Computed values

PBEsol run on SiGe [Imm2], -0.8% biaxial strain in the (001) plane finished: ΔE vs. the undeformed cell = 1.342 meV/atom, average in-plane stress (tensile positive) = -1.211 GPa